First-principles data

crystal & case & method & remark & adsorption energy, defined as E(adsorbate/surface) − E(surface) − E(free adsorbate) [eV] \\
\hline
GeCl4 adsorbed on the amorphous SiO2 surface carrying 4.1 OH per square nanometre & adsorbed without dissociation, 0.69/nm² & HSE06-D3//r²SCAN+rVV10 & the same calculation in r2SCAN+rVV10 missed its lab check; one small patch, and a learned potential made the glass; the surface is metastable, as it has a lower form & -0.80 \\